DFT results

gaseous GaCl2, name: gallium dichloride by ωB97M-V without VV10//ωB97X-D3(BJ) -> molecular dipole moment 1.88 D
a 4-layer stack of WS2 in AbA CaC BcB CbC stacking, sites lettered from the bottom, anions in capitals by optB86b-vdW (remark: not checked against measurements) -> interlayer distance between the facing atomic planes of layers 1 and 2 from the bottom 3.066 Å, interlayer distance between the facing atomic planes of layers 2 and 3 from the bottom 3.064 Å, interlayer distance between the facing atomic planes of layers 3 and 4 from the bottom 3.074 Å
Si [#227], periodically ordered alloy containing 1 As_Si per 8 Si lattice sites, Si7As (P-43m), uncharged cell, pure shear stress on (111) along [11-2], other stresses zero by DFT-r2SCAN -> energy increase ΔE relative to the unsheared crystal at 42% shear strain 238.2 meV/atom, energy increase ΔE relative to the unsheared crystal at 45.5% shear strain 275.1 meV/atom, energy increase ΔE relative to the unsheared crystal at 49% shear strain 312.8 meV/atom, energy increase ΔE relative to the unsheared crystal at 52.5% shear strain 327.3 meV/atom
diamond (C), Pd(C) by r2SCAN with HSE06 band edges (remark: a charge may not be stable) -> minimum stable charge q_min -2 e
formation of SiClOC(CH3)(CHC(CH3)(O))* and Cl* from SiCl2OC(CH3)(CHC(CH3)(O))* on MnP-structured RhSi(011) terminated by Si atoms (axes chosen so that b < a < c) by optB88-vdW//rev-vdW-DF2 (remark: not checked against measurements) -> ΔE_rxn (species adsorbed separately) -0.63 eV
aqueous reaction of water with the InP model cluster In(OH)2(H2O)-PH2 that breaks the In–P bond, hydrolytic cleavage in neat water with 3 additional explicit waters by r2SCAN-D4/SMD//B3LYP-D4 (remark: this method missed its lab check; includes the metal's uptake of water; the metal may hold too few waters) -> ΔG_RC relative to isolated reactants (T = 25 °C) -11.3 kJ mol⁻¹, G_rel of the first TS (H transfer) at 25 °C, referenced to the free reactants 62.0 kJ mol⁻¹, ΔG(separated reactants → intermediate) at 25 °C (bond intact, no new groups on the metal other than aqua ligands) 20.9 kJ mol⁻¹, G_rel of the product complex (25 °C, reference: infinitely separated reactants) 25.6 kJ mol⁻¹
4H-SiC [P63mc], Ar migration by the interstitial mechanism, path: the lowest for long-range travel within one plane, charge 0 by DFT-PBEsol (remark: not checked against measurements) -> lowest principal value of the elastic dipole difference, saddle point minus orientation-averaged ground state (positive = expansive) -3.9 eV, middle principal value of the elastic dipole difference between the transition state and the orientational average of the ground state, positive for expansion 4.8 eV, largest principal value of the saddle-point elastic dipole tensor relative to the orientationally averaged ground-state dipole tensor (positive for lattice expansion) 9.9 eV
bare GaN(10-10), etch step (*N)2(*NCl)GaCl → the surface without it + GaCl(g) (GaCl leaving; once the site has reacted with 1 Cl2), 0.99 nm² cell by rev-vdW-DF2//r2SCAN+rVV10 (remark: not checked against measurements; it's only for a move to another site; the product is barely a minimum) -> reaction energy (to the adsorbed products, before desorption) 3.15 eV